DFT results

compound	symmetry	case	method	work function Φ (of the face with Os) [eV]
Cu	Fm-3m, no. 225	cleavage along a (111) plane doped with Os at Cu sites, 1 Os per 4 primitive in-plane unit cells (planar density 4.52 × 10¹⁴ cm⁻²), electrically neutral cell, cleaved between layers initially 2.06 Å apart, Os on the relaxed fracture surface	r2SCAN	5.09